Calculated properties

We ran r2SCAN meta-GGA on the (001) facet of Co3 Ni1 Pd1 in Cmcm (8.1 Å thick layer) and found that its surface energy per unit area is 1.9 J m-2.